Formula  Symmetry  System  Functional  Remark  Result
gas-phase dissociative electron attachment e⁻ + BCl2(OPh) → BCl(OPh)⁻ + Cl  -  -  CCSD(T)//ωB97X-D3(BJ)  not checked against measurements  thermochemical threshold at 0 K 3.88 eV
amorphous Ga-Zn oxide (Ga:Zn = 1:2)  -  O atom (neighbours Ga at 1.93 Å (which has 4 O), Ga at 1.97 Å (4 O), Zn at 2.05 Å (4 O), Ga at 2.08 Å (4 O); 2.69 Å from the defect) at an O vacancy (charge +2; the missing O was bonded to 2 Ga and 2 Zn; nearest metals Ga at 2.1 Å, Zn at 2.4 Å, Zn at 2.8 Å, Ga at 3.0 Å and Zn at 3.4 Å)  LAK with a full core hole on r2SCAN geometries  such values missed their lab check; a learned potential made the glass; includes a lasting rearrangement of the glass  O K-edge XANES onset shift (same atom, with defect minus without) -0.26 eV; ΔE_centroid (O K-edge XAS, relative to the same atom without the defect) -0.31 eV
amorphous In-Ga-Zn-O (In:Ga:Zn = 4:1:1)  -  In atom (bonded to 6 O at 2.06 to 2.48 Å), defect-free quenched configuration #6  LAK on r2SCAN geometries  such values missed their lab check, which had only other elements; a learned potential made the glass; the sign means little, as η is near 1  C_Q (e²qQ/h) of ¹¹⁵In -210 MHz
gaseous ZnCpCl  -  name: chloro(cyclopentadienyl)zinc  binary-encounter-Bethe (BEB) theory on G0W0 levels//ωB97X-D3(BJ)  this method missed its lab check  maximum total electron ionization cross section σ_max 17.3 Å²
Te-substituted Si₃Ge (P-4m2, 1.04% of Si atoms replaced, dopant density 3.8×10²⁰ cm⁻³)  -  ordered alloy, neutral dopants (periodic supercell), site neighbored by 2 Si and 2 Ge, pristine r2SCAN lattice, site symmetry mm2, spin-orbit coupling excluded  r2SCAN meta-GGA  not checked against measurements; another form is close in energy, and other methods may prefer it; one dopant per cell can't show mixed charge states  number of conduction-band electrons per donor 2
RhSi  Pnma  Co migration by the vacancy mechanism, on Rh's site, paired with a vacancy of Rh, axes b < a < c  r2SCAN meta-GGA  this method missed its lab check; an upper bound  activation energy of diffusion at a fixed vacancy concentration 2.58 eV
(111) face of silicon with one OH grafted onto each outermost silicon atom  -  band of the Si-O stretch of OH bonded to Si (4 modes per cell) at the reacting site after the step O-H* + SiMe3(NMe2) → O-SiMe3* + HNMe2, lateral cell size 1.2 nm²  DFT (PBEsol)  not checked against measurements; an idealized termination; the product may have lower forms; rough, from few k-points  infrared band strength per cell, summed over the two in-plane axes 37 km/mol
Mo2C  Pbcn  Pd on Mo's site  optB86b-vdW on r2SCAN geometries  not checked against measurements  Pd impurity formation energy, referenced to bulk Pd and bulk Mo 1.53 eV
cubic HfN  Fm-3m  I bound to the N vacancy, 6 Hf and 12 N around the iodine atom  RPBE on rescaled r2SCAN geometries  not checked against measurements; the lowest interstitial has a host atom off its site, which may take a high barrier to reach; the small cell strains the interstitial, raising its energy; the small cell strains the trapped impurity, raising its energy  ZPE-uncorrected E_bind(I_i–vacancy) with attraction taken as positive 5.27 eV; I–vacancy binding energy (relative to interstitial I, positive for attraction, with r2SCAN ZPE correction) 5.27 eV
amorphous-phase MgSiO₃  -  one Ne atom, lowest-energy interstitial site of one cell, centre 2.33 Å from the nearest pristine host atom, shortest contact with the host Ne···O 2.54 Å, static configuration  r2SCAN+rVV10  a learned potential made the glass  Bader topological charge of Ne -0.04 e; maximum displacement d_max of any glass atom 0.21 Å; distortion energy of the glass matrix 0.06 eV
amorphous In-Zn-O with In:Zn = 5:1  -  O atom (neighbours In at 2.10 Å (which has 6 O), In at 2.11 Å (5 O), In at 2.14 Å (6 O); 2.56 Å from the defect) at an O vacancy holding two H (charge 0; as two H on metals; the missing O was bonded to 3 In; nearest metals In at 2.0 Å, In at 2.3 Å, In at 2.5 Å, Zn at 2.9 Å and In at 3.4 Å)  HSE06 ΔSCF on r2SCAN geometries  not checked against measurements; a learned potential made the glass  O 1s core-level shift (CLS) from the mean O binding energy in the pristine film -0.86 eV
crystalline InAs (F-43m) containing 6.25 Sn_As impurities per hundred As sites (1.1×10²¹ cm⁻³)  -  neutral dopant repeated periodically, cell clamped at the dopant-free r2SCAN+rVV10 lattice, SO coupling ignored  HSE06 on r2SCAN geometries  this method missed its lab check  energy upshift ΔE of the fundamental absorption edge 0.411 eV
gaseous GaBr3(py)  -  name: tribromo(pyridine)gallium  G0W0@ωB97X-D3(BJ)//ωB97X-D3(BJ)  not checked against measurements  ionisation energy of occupied level 20, counted from the highest, degenerate levels grouped 26.7 eV; ionisation energy of occupied level 21, counted from the highest, degenerate levels grouped 26.7 eV; ionisation energy of occupied level 22, counted from the highest, degenerate levels grouped 26.8 eV; ionisation energy of occupied level 23, counted from the highest, degenerate levels grouped 30.9 eV
Si2N2O  Cmc21  Ni on Si's site, charge -1, spin 3/2, about C1 symmetry, nucleus: N with 2 Si at 1.68 Å and 1 Ni at 1.87 Å, 1.87 Å from the atom with the most spin  HSE06 hybrid DFT  -  ¹⁴N isotropic hyperfine coupling constant 10.9 MHz; dipolar hyperfine coupling T of ¹⁴N (A∥ = A_iso + 2T) 2.16 MHz; C_Q(¹⁴N) -1.65 MHz; EFG asymmetry parameter η 0.16; ∫(ρ↑ − ρ↓) dV over the atom's Voronoi cell 0.191 electrons; s-orbital spin population in the atom's PAW sphere 0.013 electrons
the gas-phase ligand exchange SnHCl + BH3 → SnH2 + BH2Cl  -  -  collision-limit rate theory on CCSD(T)//ωB97X-D3(BJ)  not checked against measurements; no saddle was found, and the real rate may be far lower; the pair may be trapped as a complex  upper limit to log₁₀ k at 100 °C (high-pressure limit, k in cm³ molecule⁻¹ s⁻¹) -14.5; upper limit to log₁₀ k at 200 °C (high-pressure limit, k in cm³ molecule⁻¹ s⁻¹) -13.4; upper limit to log₁₀ k at 300 °C (high-pressure limit, k in cm³ molecule⁻¹ s⁻¹) -12.6; upper limit to log₁₀ k at 400 °C (high-pressure limit, k in cm³ molecule⁻¹ s⁻¹) -12.1
low-density a-InGaZnO₄ (ρ = 5.24 g/cm³)  -  O atom (neighbours Ga at 2.05 Å (which has 5 O), In at 2.16 Å (5 O), In at 2.21 Å (4 O), In at 2.23 Å (5 O); 2.44 Å from the defect) at an O vacancy (charge 0; the missing O was bonded to 2 In and 1 Ga; nearest metals In at 2.4 Å, In at 2.5 Å, Ga at 3.1 Å, Ga at 3.4 Å and In at 3.5 Å), smeared by 1 eV, energy axis anchored to the peak position measured for ZnO  r2SCAN with a full core hole  not checked against measurements; a learned potential made the glass  O K-edge XAS peak cross-section (1st of 4 peaks) 1.15 Mb; O K-edge XAS intensity at the top of peak 2 of 4 (as a cross section) 0.89 Mb; maximum cross-section of the 3rd of 4 peaks in the O K-edge absorption spectrum 0.48 Mb; peak absorption cross section σ_peak at the oxygen K edge (4th peak out of 4) 0.37 Mb